First-principles data

Q: What does PBE give for tetragonal MgO2Zn [P4/mmm, #123] (-1% uniaxial strain along [100]) (remark: doubtful)?
A: The hole effective mass (harmonic mean over directions) is 0.740 m0.

Q: What does PBEsol give for tetragonal GeHf2O8Si [I-4, #82] (remark: doubtful)?
A: The hole effective mass (harmonic mean over directions) is 1.421 m0.

Task: estimate the GLLB-SC result for tetragonal AlIn2P3 [I-4m2, #119] (on the lattice of In2AlAs3).
Answer: hole effective mass (harmonic mean over directions) 0.190 m0

Task: estimate the r2SCAN+D3(BJ) result for antifluorite Li2Te [Fm-3m, #225] (at 1.5 GPa).
Answer: hole effective mass (harmonic mean over directions) 0.470 m0

Task: estimate the PBEsol result for a two-dimensional (2D) nanosheet of GeSb2SeTe3 (-2.4% biaxial strain in its plane).
Answer: hole effective mass (harmonic mean over directions) 0.240 m0, E_strained − E_unstrained 10.30 meV atom⁻¹ and avg. in-plane σ2D (tension > 0) -3.204 N/m

Q: What does r²SCAN give for Ba3Ti2SnO9 [Cmmm] (remark: doubtful)?
A: The hole effective mass (harmonic mean over directions) is 1.300 m0.

Q: What does PBE give for monoclinic GeO4Si [C2, #5] (-0.8% biaxial strain in the (001) plane) (remark: doubtful)?
A: The hole effective mass (harmonic mean over directions) is 3.272 m0.

Q: What does r²SCAN give for monoclinic CdMgO8Si2Zn2 [C2, #5] (-1% biaxial strain in the (010) plane) (remark: doubtful)?
A: The hole effective mass (harmonic mean over directions) is 2.912 m0.

Task: estimate the PBEsol result for B5P3As2 [R3m] (+1% biaxial strain in the (0001) plane).
Answer: hole effective mass (harmonic mean over directions) 0.275 m0, E_strained − E_unstrained 3.047 meV atom⁻¹ and average of the two in-plane principal stresses (tension taken as positive) 3.975 GPa

Task: estimate the PBE result for cubic Cl3CsTl [Fm-3m, #225] (+1% uniaxial strain along [111]).
Answer: hole effective mass (harmonic mean over directions) 0.650 m0, E_strained − E_unstrained 0.067 meV atom⁻¹ and σ (uniaxial, tension positive) 0.056 GPa

Task: estimate the AM05 result for trigonal Al2B3GaN6 [P3m1, #156] (+3% shear strain between [11-20] and [1-100]).
Answer: hole effective mass (harmonic mean over directions) 0.722 m0

Q: What does PBE give for CaCdAsI [Pmm2] (at 1 GPa) (remark: doubtful)?
A: The hole effective mass (harmonic mean over directions) is 1.879 m0.

Task: estimate the PBEsol result for trigonal CdMg2O6Zn3 [P3m1, #156].
Answer: hole effective mass (harmonic mean over directions) 1.093 m0

Q: What does r²SCAN give for orthorhombic GeO6Si2 [C222, #21] (remark: doubtful)?
A: The hole effective mass (harmonic mean over directions) is 2.992 m0.

Q: What does AM05 give for layered LiNbO2?
A: The hole effective mass (harmonic mean over directions) is 0.640 m0.

Task: estimate the rSCAN result for a sheet of ZrSn3S8 (+1.2% biaxial strain in its plane).
Answer: hole effective mass (harmonic mean over directions) 0.407 m0